Simulation summary

1. HfCu₆Sb [P4/mmm]: r2SCAN meta-GGA mass per unit volume 9.958 g/cc, ⟨d_NN⟩ 2.661 Å, unit cell dimension a 4.071 Å, unit-cell parameter c 6.858 Å, average distance from the Cu site to its 12 nearest neighbors 2.734 Å
2. TiPtSe₂Te₂ [P3̄m1]: r2SCAN+rVV10 mass per unit volume 7.485 g/cc, ⟨d_NN⟩ 2.642 Å, unit cell dimension a 3.752 Å, unit-cell parameter c 11.94 Å, average distance from the Ti site to its 6 nearest neighbors 2.763 Å
3. LiScTiCoCu2Al3 [Pm]: r2SCAN meta-GGA mass per unit volume 4.671 g/cc, ⟨d_NN⟩ 2.530 Å, unit cell dimension a 7.096 Å, b-axis lattice constant 2.917 Å, unit-cell parameter c 7.139 Å, cell angle beta (conventional cell) 118.1 °
4. TiCoGe [Pnma]: r2SCAN meta-GGA mass per unit volume 7.311 g/cc, ⟨d_NN⟩ 2.436 Å, unit cell dimension a 6.206 Å, b-axis lattice constant 3.778 Å, unit-cell parameter c 6.953 Å, average distance from the Ti site to its 13 nearest neighbors 2.816 Å
5. Cu₃Fe₂Co [Pm]: GGA-PBEsol mass per unit volume 8.967 g/cc, ⟨d_NN⟩ 2.426 Å, unit cell dimension a 2.436 Å, b-axis lattice constant 4.109 Å, unit-cell parameter c 6.733 Å, cell angle beta (conventional cell) 96.90 °
6. Pu2SOH2 [P-4m2]: GGA-PBEsol mass per unit volume 9.935 g/cc, ⟨d_NN⟩ 2.411 Å, unit cell dimension a 3.869 Å, unit-cell parameter c 6.010 Å, average distance from the H site to its first coordination shell 2.614 Å
7. FeRhPt4 [Amm2]: r2SCAN meta-GGA mass per unit volume 17.59 g/cc, ⟨d_NN⟩ 2.740 Å, unit cell dimension a 4.490 Å, b-axis lattice constant 8.265 Å, unit-cell parameter c 4.779 Å, average distance from the Pt site to its 12 nearest neighbors 2.756 Å
8. TlGaSeTe [R3m]: rVV10 mass per unit volume 6.266 g/cc, ⟨d_NN⟩ 2.719 Å, unit cell dimension a 4.201 Å, average distance from the Tl site to its 4 nearest neighbors 2.809 Å
9. NbRhNi₂ [P4/mmm]: r2SCAN meta-GGA mass per unit volume 10.07 g/cc, ⟨d_NN⟩ 2.612 Å, unit cell dimension a 3.694 Å, unit-cell parameter c 3.783 Å, average distance from the Nb site to its 12 nearest neighbors 2.633 Å
10. Co₄InNi [P6̄m2]: GGA-PBEsol mass per unit volume 9.295 g/cc, ⟨d_NN⟩ 2.441 Å, unit cell dimension a 2.645 Å, unit-cell parameter c 12.06 Å, average distance from the In site to its 12 nearest neighbors 2.696 Å
11. RbAgHgS₂ [I4̄m2]: HSE06 hybrid DFT mass per unit volume 5.839 g/cc, ⟨d_NN⟩ 2.853 Å, unit cell dimension a 4.301 Å, unit-cell parameter c 14.09 Å, average distance from the S site to its 4 nearest neighbors 2.663 Å
12. W₆AgSe₈ [R3̄]: r2SCAN meta-GGA mass per unit volume 9.658 g/cc, ⟨d_NN⟩ 2.555 Å, unit cell dimension a 9.830 Å, unit-cell parameter c 11.36 Å, average distance from the W site to its 9 nearest neighbors 2.649 Å